Computed values

Compound	Symmetry	Functional	Result
Ba2 Cu1 Si1	R3m, rhombohedral	r2SCAN+rVV10	zz component of the Cu electric-field-gradient tensor in its principal axis system 9.93 ×10²¹ V/m²; EFG asymmetry parameter η at the Cu site 0.00; absolute value of the nuclear quadrupole coupling constant of copper 52.8 MHz; max. NQR freq. (Cu) 26.4 MHz; zz component of the Si electric-field-gradient tensor in its principal axis system -1.07 ×10²¹ V/m²; EFG asymmetry parameter η at the Si site 0.00
Cr1 Mo1 Ni1 Ru1	Pmmm, orthorhombic	r2SCAN	zz component of the Ru electric-field-gradient tensor in its principal axis system -2.57 ×10²¹ V/m²; EFG asymmetry parameter η at the Ru site 0.16; absolute value of the nuclear quadrupole coupling constant of ruthenium 28.6 MHz; max. NQR freq. (Ru) 8.54 MHz
CsPt(HF2)F4	C2	r2SCAN	zz component of the Cs electric-field-gradient tensor in its principal axis system -2.69 ×10²¹ V/m²; EFG asymmetry parameter η at the Cs site 0.96; absolute value of the nuclear quadrupole coupling constant of cesium 0.223 MHz; max. NQR freq. (Cs) 0.043 MHz; zz component of the H electric-field-gradient tensor in its principal axis system 0.79 ×10²¹ V/m²; EFG asymmetry parameter η at the H site 0.11
LaAu9In2	R-3m	r2SCAN	zz component of the La electric-field-gradient tensor in its principal axis system 12.0 ×10²¹ V/m²; EFG asymmetry parameter η at the La site 0.00; absolute value of the nuclear quadrupole coupling constant of lanthanum 59.8 MHz; max. NQR freq. (La) 12.8 MHz; zz component of the In electric-field-gradient tensor in its principal axis system -1.77 ×10²¹ V/m²; EFG asymmetry parameter η at the In site 0.00
BiCuHfS4	Imma	r2SCAN	zz component of the Bi electric-field-gradient tensor in its principal axis system 9.35 ×10²¹ V/m²; EFG asymmetry parameter η at the Bi site 0.85; absolute value of the nuclear quadrupole coupling constant of bismuth 95.4 MHz; max. NQR freq. (Bi) 14.9 MHz; zz component of the Cu electric-field-gradient tensor in its principal axis system 1.19 ×10²¹ V/m²; EFG asymmetry parameter η at the Cu site 0.35
La2Co15Cu2	R-3m	r2SCAN	zz component of the La electric-field-gradient tensor in its principal axis system 7.07 ×10²¹ V/m²; EFG asymmetry parameter η at the La site 0.00; absolute value of the nuclear quadrupole coupling constant of lanthanum 35.2 MHz; max. NQR freq. (La) 7.55 MHz; zz component of the Cu electric-field-gradient tensor in its principal axis system 2.55 ×10²¹ V/m²; EFG asymmetry parameter η at the Cu site 0.00
Ca3 La1 Zn4	P4/mmm, tetragonal	r2SCAN	zz component of the La electric-field-gradient tensor in its principal axis system 3.14 ×10²¹ V/m²; EFG asymmetry parameter η at the La site 0.00; absolute value of the nuclear quadrupole coupling constant of lanthanum 15.7 MHz; max. NQR freq. (La) 3.36 MHz; zz component of the Zn electric-field-gradient tensor in its principal axis system -0.23 ×10²¹ V/m²; EFG asymmetry parameter η at the Zn site 0.68
Hf2NiP2	P63/mmc	r2SCAN	zz component of the Hf electric-field-gradient tensor in its principal axis system -1.88 ×10²¹ V/m²; EFG asymmetry parameter η at the Hf site 0.00; absolute value of the nuclear quadrupole coupling constant of hafnium 153 MHz; max. NQR freq. (Hf) 32.8 MHz; zz component of the Ni electric-field-gradient tensor in its principal axis system 0.04 ×10²¹ V/m²
Ca3 Pd2 Rh1	Cmmm, orthorhombic	r2SCAN	zz component of the Rh electric-field-gradient tensor in its principal axis system 0.93 ×10²¹ V/m²; EFG asymmetry parameter η at the Rh site 0.55
Al9 Ca1 Ru2	P6/mmm, hexagonal	r2SCAN	zz component of the Ca electric-field-gradient tensor in its principal axis system 1.48 ×10²¹ V/m²; EFG asymmetry parameter η at the Ca site 0.00; absolute value of the nuclear quadrupole coupling constant of calcium 1.46 MHz; max. NQR freq. (Ca) 0.313 MHz; zz component of the Ru electric-field-gradient tensor in its principal axis system 7.19 ×10²¹ V/m²; EFG asymmetry parameter η at the Ru site 0.00
ordered Na1.5Li0.5NpSe3	C2/m, monoclinic	r2SCAN+rVV10	zz component of the Li electric-field-gradient tensor in its principal axis system 0.015 ×10²¹ V/m²; EFG asymmetry parameter η at the Li site 0.11; absolute value of the nuclear quadrupole coupling constant of lithium 0.014 MHz; max. NQR freq. (Li) 0.007 MHz
Th2RuB10	Pbam	r2SCAN	zz component of the Th electric-field-gradient tensor in its principal axis system 12.0 ×10²¹ V/m²; EFG asymmetry parameter η at the Th site 0.02; absolute value of the nuclear quadrupole coupling constant of thorium 903 MHz; max. NQR freq. (Th) 271 MHz; zz component of the Ru electric-field-gradient tensor in its principal axis system -1.88 ×10²¹ V/m²; EFG asymmetry parameter η at the Ru site 0.20
Au4 Pd1 Zr1	C2/m, monoclinic	r2SCAN	zz component of the Zr electric-field-gradient tensor in its principal axis system 5.95 ×10²¹ V/m²; EFG asymmetry parameter η at the Zr site 0.05; absolute value of the nuclear quadrupole coupling constant of zirconium 25.3 MHz; max. NQR freq. (Zr) 7.59 MHz; zz component of the Pd electric-field-gradient tensor in its principal axis system 16.2 ×10²¹ V/m²; EFG asymmetry parameter η at the Pd site 0.13
YVFe10Co	Imm2	r2SCAN	zz component of the Co electric-field-gradient tensor in its principal axis system -3.60 ×10²¹ V/m²; EFG asymmetry parameter η at the Co site 0.38; absolute value of the nuclear quadrupole coupling constant of cobalt 36.6 MHz; max. NQR freq. (Co) 7.72 MHz
Ca1 Cr1 Mg1 Na1 O12 Si4	C2, monoclinic	r2SCAN+U	zz component of the Cr electric-field-gradient tensor in its principal axis system -2.06 ×10²¹ V/m²; EFG asymmetry parameter η at the Cr site 0.14; absolute value of the nuclear quadrupole coupling constant of chromium 7.48 MHz; max. NQR freq. (Cr) 3.75 MHz
Sc8AsP3Te4	R-3m	r2SCAN	zz component of the As electric-field-gradient tensor in its principal axis system 0.16 ×10²¹ V/m²; EFG asymmetry parameter η at the As site 0.00; absolute value of the nuclear quadrupole coupling constant of arsenic 1.18 MHz; max. NQR freq. (As) 0.592 MHz; zz component of the P electric-field-gradient tensor in its principal axis system -0.13 ×10²¹ V/m²; EFG asymmetry parameter η at the P site 0.21
C12H8CdI2N2	C2/c	r2SCAN+rVV10	zz component of the N electric-field-gradient tensor in its principal axis system -7.26 ×10²¹ V/m²; EFG asymmetry parameter η at the N site 0.12; absolute value of the nuclear quadrupole coupling constant of nitrogen 3.59 MHz; max. NQR freq. (N) 2.80 MHz; zz component of the Cd electric-field-gradient tensor in its principal axis system 7.75 ×10²¹ V/m²; EFG asymmetry parameter η at the Cd site 0.53
Y4GeO8	Pnma	r2SCAN	zz component of the Ge electric-field-gradient tensor in its principal axis system 3.26 ×10²¹ V/m²; EFG asymmetry parameter η at the Ge site 0.28; absolute value of the nuclear quadrupole coupling constant of germanium 15.4 MHz; max. NQR freq. (Ge) 2.56 MHz
As1 Ba4 Se2	Cmcm, orthorhombic	r2SCAN+rVV10	zz component of the As electric-field-gradient tensor in its principal axis system -8.64 ×10²¹ V/m²; EFG asymmetry parameter η at the As site 0.91; absolute value of the nuclear quadrupole coupling constant of arsenic 65.0 MHz; max. NQR freq. (As) 36.7 MHz; zz component of the Se electric-field-gradient tensor in its principal axis system 0.54 ×10²¹ V/m²; EFG asymmetry parameter η at the Se site 0.17
Pd2 Pt7 Sr3	R-3m, rhombohedral	r2SCAN	zz component of the Pd electric-field-gradient tensor in its principal axis system -6.46 ×10²¹ V/m²; EFG asymmetry parameter η at the Pd site 0.00; absolute value of the nuclear quadrupole coupling constant of palladium 103 MHz; max. NQR freq. (Pd) 30.9 MHz
C22H12F8N6NiO2	P-1, triclinic	r2SCAN+rVV10	zz component of the Ni electric-field-gradient tensor in its principal axis system -15.5 ×10²¹ V/m²; EFG asymmetry parameter η at the Ni site 0.43; absolute value of the nuclear quadrupole coupling constant of nickel 60.6 MHz; max. NQR freq. (Ni) 31.2 MHz; zz component of the O electric-field-gradient tensor in its principal axis system -15.2 ×10²¹ V/m²; EFG asymmetry parameter η at the O site 0.05
AgPtIO6	P-31c	r2SCAN	zz component of the O electric-field-gradient tensor in its principal axis system -15.8 ×10²¹ V/m²; EFG asymmetry parameter η at the O site 0.58; absolute value of the nuclear quadrupole coupling constant of oxygen 9.78 MHz; max. NQR freq. (O) 2.77 MHz
Sn1 Ti1 Zn1	Cmmm, orthorhombic	r2SCAN	zz component of the Ti electric-field-gradient tensor in its principal axis system 1.71 ×10²¹ V/m²; EFG asymmetry parameter η at the Ti site 0.95; absolute value of the nuclear quadrupole coupling constant of titanium 10.2 MHz; max. NQR freq. (Ti) 1.97 MHz; zz component of the Sn electric-field-gradient tensor in its principal axis system 18.4 ×10²¹ V/m²; EFG asymmetry parameter η at the Sn site 0.42
Ga3 Sb3 Ti10	P-62m, hexagonal	r2SCAN	zz component of the Ga electric-field-gradient tensor in its principal axis system 6.58 ×10²¹ V/m²; EFG asymmetry parameter η at the Ga site 0.77; absolute value of the nuclear quadrupole coupling constant of gallium 27.2 MHz; max. NQR freq. (Ga) 14.9 MHz; zz component of the Sb electric-field-gradient tensor in its principal axis system 10.8 ×10²¹ V/m²; EFG asymmetry parameter η at the Sb site 0.95
Co1 Ge4 Ir3 Y2	P-4m2, tetragonal	r2SCAN	zz component of the Y electric-field-gradient tensor in its principal axis system 3.64 ×10²¹ V/m²; EFG asymmetry parameter η at the Y site 0.23; zz component of the Co electric-field-gradient tensor in its principal axis system -2.99 ×10²¹ V/m²; EFG asymmetry parameter η at the Co site 0.10; absolute value of the nuclear quadrupole coupling constant of cobalt 30.4 MHz; max. NQR freq. (Co) 6.50 MHz
Ca1 Ir2 Si2	I4/mmm, tetragonal	r2SCAN	zz component of the Ca electric-field-gradient tensor in its principal axis system -2.16 ×10²¹ V/m²; EFG asymmetry parameter η at the Ca site 0.00; absolute value of the nuclear quadrupole coupling constant of calcium 2.14 MHz; max. NQR freq. (Ca) 0.458 MHz; zz component of the Si electric-field-gradient tensor in its principal axis system 0.81 ×10²¹ V/m²; EFG asymmetry parameter η at the Si site 0.00
Cs2 Gd1 Te4 Y1	P-3m1, trigonal	r2SCAN+rVV10	zz component of the Cs electric-field-gradient tensor in its principal axis system -10.8 ×10²¹ V/m²; EFG asymmetry parameter η at the Cs site 0.00; absolute value of the nuclear quadrupole coupling constant of cesium 0.895 MHz; max. NQR freq. (Cs) 0.192 MHz; zz component of the Gd electric-field-gradient tensor in its principal axis system 0.77 ×10²¹ V/m²; EFG asymmetry parameter η at the Gd site 0.05
F2 K2 O5 Pa2	I4/mmm, tetragonal	r2SCAN	zz component of the F electric-field-gradient tensor in its principal axis system 2.41 ×10²¹ V/m²; EFG asymmetry parameter η at the F site 0.00
Ca1 La2 Ni6 Pt3	R-3m, rhombohedral	r2SCAN	zz component of the Ca electric-field-gradient tensor in its principal axis system 5.80 ×10²¹ V/m²; EFG asymmetry parameter η at the Ca site 0.00; absolute value of the nuclear quadrupole coupling constant of calcium 5.72 MHz; max. NQR freq. (Ca) 1.23 MHz; zz component of the La electric-field-gradient tensor in its principal axis system 3.16 ×10²¹ V/m²; EFG asymmetry parameter η at the La site 0.00
Ba1 Eu1 Mg1 Sb2	Cmc2_1, orthorhombic	r2SCAN+rVV10	zz component of the Ba electric-field-gradient tensor in its principal axis system 4.94 ×10²¹ V/m²; EFG asymmetry parameter η at the Ba site 0.55; absolute value of the nuclear quadrupole coupling constant of barium 28.2 MHz; max. NQR freq. (Ba) 14.8 MHz; zz component of the Eu electric-field-gradient tensor in its principal axis system 6.62 ×10²¹ V/m²; EFG asymmetry parameter η at the Eu site 0.13
Ca2 O6 V1 W1	C2/m, monoclinic	r2SCAN+U	zz component of the Ca electric-field-gradient tensor in its principal axis system -2.54 ×10²¹ V/m²; EFG asymmetry parameter η at the Ca site 0.44; absolute value of the nuclear quadrupole coupling constant of calcium 2.51 MHz; max. NQR freq. (Ca) 0.527 MHz; zz component of the V electric-field-gradient tensor in its principal axis system -0.68 ×10²¹ V/m²; EFG asymmetry parameter η at the V site 0.47
kapellasite (Cu3Zn(OH)6Cl2)	-	r2SCAN+U+rVV10	zz component of the Cu electric-field-gradient tensor in its principal axis system -15.1 ×10²¹ V/m²; EFG asymmetry parameter η at the Cu site 0.12; absolute value of the nuclear quadrupole coupling constant of copper 80.1 MHz; max. NQR freq. (Cu) 40.1 MHz; zz component of the Zn electric-field-gradient tensor in its principal axis system 4.22 ×10²¹ V/m²; EFG asymmetry parameter η at the Zn site 0.00